First-principles data

Calculations on the F_O defect in amorphous InGaZnO$_4$ with a low mass density of 4.75 g cm⁻³ (mean value over the sites) with DD-PBE0 (remark: a learned potential made the glass; not checked against measurements; a lower hop is often missed; one hop doesn't show how mobile it is) yield a lowest F hopping barrier, q = +1 of 1.68 eV.
Calculations on V_O in a-In-Al-O (In:Al = 2:1) (mean value over the sites) with HSE06 (relaxed in HSE06) (remark: a learned potential made the glass; not checked against measurements) yield a lowest one-hop vacancy diffusion barrier, q = +2 of 0.59 eV.